Calculated properties

| compound | symmetry | system | method | strain averaged over the two transverse directions [%] |
|---|---|---|---|---|
| Zn<sub>2</sub>CdSeTe<sub>2</sub> | P3m1, No. 156 | -0.75% uniaxial deformation along [11-20] | HSE06 | 0.237 |
| Pt<sub>2</sub>RhRu<sub>5</sub> | P3m1, No. 156 | +0.75% uniaxial deformation along [11-20] | r2SCAN | -0.210 |
| Ti3NiS6 | R-3 | +1.5% uniaxial strain along [1-100] | r2SCAN | -0.313 |
| Pd<sub>4</sub>RuFe<sub>3</sub>Sc<sub>8</sub> | I4/mmm, No. 139 | +1% uniaxial deformation along [001] | r2SCAN | -0.252 |
| SrCd2As2 | P-3m1 | +0.8% uniaxial strain along [0001] | r2SCAN | -0.161 |
| Al<sub>2</sub>Ni<sub>3</sub>PdTi<sub>2</sub> | P3m1, No. 156 | +2% uniaxial deformation along [1-100] | r2SCAN | -0.586 |
| wurtzite ZnTe | - | -1% uniaxial deformation along [11-20] | HSE06 | 0.275 |
| ordered GeTe<sub>0.5</sub>Se<sub>0.5</sub> | P4/mmm, No. 123 | -0.5% uniaxial deformation along [110] | r2SCAN+rVV10 | -0.004 |
| EuHCl | P4/nmm, No. 129 | -0.5% uniaxial deformation along [110] | PBEsol | 0.131 |
| keatite (SiO<sub>2</sub>) | P4<sub>3</sub>2<sub>1</sub>2, No. 96 | +0.75% uniaxial deformation along [001] | PBEsol | -0.152 |
| ordered Sn<sub>0.8</sub>Ge<sub>0.2</sub>S<sub>0.8</sub>Se<sub>1.2</sub> | P3m1, No. 156 | +3.6% uniaxial deformation along [0001] | HSE06+D3 | -0.118 |
| AgNi<sub>3</sub>Al<sub>4</sub> | P-4m2, No. 115 | +1.6% uniaxial deformation along [001] | r2SCAN | -0.421 |